Within r²SCAN+rVV10, the reaction Mg* + TaF5(g) → [1 Ta in Mg's place, with 3 F adsorbed]* + MgF2(g) at a top Mg atom (originally bonded to 5 O) on clean (100) surface of MgO (1.41 nm² cell) (remark: not checked against measurements) is found to have a reaction energy ΔE of the surface conversion of 0.16 eV.
Within r²SCAN+rVV10, the reaction Y* + GaCl3(g) → [1 Ga in Y's place]* + YCl3(g) at a top Y atom (originally bonded to 5 O) on clean Y2O3(111), bixbyite (D5_3) structure (1.94 nm² cell) (remark: not checked against measurements) is found to have a reaction energy ΔE of the surface conversion of 1.66 eV.